1. LaBi2Te4I [P3m1]: HSE calculated least direct gap 1.40 eV